First-principles data

## amorphous InGaZnO4 with a surface OH density of 6.9 nm⁻², surface Zn atom (bonded to 3 O, and to O of the adsorbate; 0.8 Å below the adsorbate-free surface's top heavy atom) beside intact adsorbed MoO2Cl2, at a coverage of 0.86/nm²
r2SCAN+rVV10 results
remark: one small patch, and a learned potential made the glass; the surface is metastable, as it has a lower form; partly dissociated, with a bond stretched by over 18%; at best metastable, as a reacted form is lower; a bond of the surface opens
Zn-O bond length (min): 1.89 angstrom
maximum Zn–O bond length: 2.02 angstrom
substrate–adsorbate bond distance d(Zn–O): 2.19 angstrom

## bare wurtzite ZnO(10-10) surface, surface Zn atom (bonded to 3 O, and to O of the adsorbate; 0.1 Å above the adsorbate-free surface's top heavy atom; one of 2 alike) beside the adsorbed product of the step MoO2Cl* → MoO2* + Cl* (earlier: MoO2Cl2 dissociates at its bond to Cl), at a coverage of 0.75/nm²
r2SCAN+rVV10 results
remark: the product may have lower forms
Zn-O bond length (min): 1.87 angstrom
maximum Zn–O bond length: 2.06 angstrom
substrate–adsorbate bond distance d(Zn–O): 1.95 angstrom